DFT results

r²SCAN gives Sc3Hf3MnTe2 (P-62m) a magnitude of the Mn spin magnetic moment with spin-orbit coupling of 2.77 μB and a total spin magnetization with SOC of 3.31 μB per formula unit.
r²SCAN predicts that Ba3Lu2IrO9 (No. 164) has a magnitude of the Ir spin magnetic moment with spin-orbit coupling of 1.07 μB.
r²SCAN gives RuPt6Zn (No. 123) a magnitude of the Ru spin magnetic moment with spin-orbit coupling of 1.75 μB, a magnitude of the Pt spin magnetic moment with spin-orbit coupling of 0.24 μB and a total spin magnetization with SOC of 3.11 μB per formula unit.
r²SCAN gives Nb2Fe3Pt (No. 194) a magnitude of the Fe spin magnetic moment with spin-orbit coupling of 2.73 μB.
r²SCAN predicts that ScWCr (Imma) has a magnitude of the Cr spin magnetic moment with spin-orbit coupling of 2.49 μB.
r²SCAN predicts that HfZrAuC (R3m) has a magnitude of the Zr spin magnetic moment with spin-orbit coupling of 0.16 μB and a total spin magnetization with SOC of 0.75 μB per formula unit.
r²SCAN predicts that Hf4Fe2Sn5 (No. 10) has a magnitude of the Fe spin magnetic moment with spin-orbit coupling of 1.56 μB.
r²SCAN predicts that Hf3TaFe8 (No. 160) has a magnitude of the Hf spin magnetic moment with spin-orbit coupling of 0.51 μB, a magnitude of the Ta spin magnetic moment with spin-orbit coupling of 0.69 μB, a magnitude of the Fe spin magnetic moment with spin-orbit coupling of 2.42 μB and a total spin magnetization with SOC of 14.79 μB per formula unit.
r2SCAN+U gives ScCrTaO6 (No. 102) a magnitude of the Cr spin magnetic moment with spin-orbit coupling of 1.78 μB and a total spin magnetization with SOC of 2.00 μB per formula unit.
r2SCAN+rVV10 gives Cs2GdYTe4 (P-3m1) a magnitude of the Gd spin magnetic moment with spin-orbit coupling of 7.01 μB.
r2SCAN+rVV10 predicts that Tl2MgUSe4 (No. 10) has a magnitude of the U spin magnetic moment with spin-orbit coupling of 1.87 μB.
r²SCAN predicts that SrLaOsO6 (No. 163) has a magnitude of the Os spin magnetic moment with spin-orbit coupling of 0.40 μB and a total spin magnetization with SOC of 0.92 μB per formula unit.
r2SCAN+rVV10 predicts that PuIF (P4/nmm) has a magnitude of the Pu spin magnetic moment with spin-orbit coupling of 5.02 μB.
r²SCAN predicts that Ta6FeGa2 (No. 189) has a magnitude of the Fe spin magnetic moment with spin-orbit coupling of 0.68 μB and a total spin magnetization with SOC of 0.36 μB per formula unit.
r²SCAN gives PaNp2O6 (Immm) a magnitude of the Np spin magnetic moment with spin-orbit coupling of 2.84 μB.
r²SCAN predicts that Li4VTe3O12 (No. 3) has a magnitude of the V spin magnetic moment with spin-orbit coupling of 0.79 μB.